According to DFT-r2SCAN, Sc2AgSe [#63] has an imaginary part of the interband dielectric function at 3 eV of 7.3 and an imaginary part of the interband dielectric function at 5 eV of 5.9.
At the DFT-r2SCAN level, CuAg9 [#65] shows an imaginary part of the interband dielectric function at 3 eV of 1.6 and an imaginary part of the interband dielectric function at 5 eV of 4.1.
At the DFT-r2SCAN level, Ir3InB [Pm-3m] shows an imaginary part of the interband dielectric function at 3 eV of 15 and an imaginary part of the interband dielectric function at 5 eV of 8.7.
At the DFT-r2SCAN level, La2Pd2In [#65] shows an imaginary part of the interband dielectric function at 0.5 eV of 54, an imaginary part of the interband dielectric function at 0.75 eV of 36, an imaginary part of the interband dielectric function at 1 eV of 23, an imaginary part of the interband dielectric function at 1.25 eV of 22, an imaginary part of the interband dielectric function at 1.5 eV of 22 and an imaginary part of the interband dielectric function at 2 eV of 14.
According to DFT-r2SCAN, Ti2MoZn [#123] has an imaginary part of the interband dielectric function at 0.5 eV of 76, an imaginary part of the interband dielectric function at 0.75 eV of 39, an imaginary part of the interband dielectric function at 1 eV of 32, an imaginary part of the interband dielectric function at 1.25 eV of 28, an imaginary part of the interband dielectric function at 1.5 eV of 26 and an imaginary part of the interband dielectric function at 2 eV of 31.
At the DFT-r2SCAN level, YScInGa [#216] shows an imaginary part of the interband dielectric function at 0.5 eV of 13, an imaginary part of the interband dielectric function at 0.75 eV of 21, an imaginary part of the interband dielectric function at 1 eV of 34, an imaginary part of the interband dielectric function at 1.25 eV of 46, an imaginary part of the interband dielectric function at 1.5 eV of 33 and an imaginary part of the interband dielectric function at 2 eV of 25.
According to DFT-r2SCAN, LaRuRhSi2 [I-4m2] has an imaginary part of the interband dielectric function at 3 eV of 10 and an imaginary part of the interband dielectric function at 5 eV of 9.0.
At the DFT-r2SCAN level, ordered Hf0.25Zr0.5Ti0.25 [#119] shows an imaginary part of the interband dielectric function at 3 eV of 14 and an imaginary part of the interband dielectric function at 5 eV of 7.6.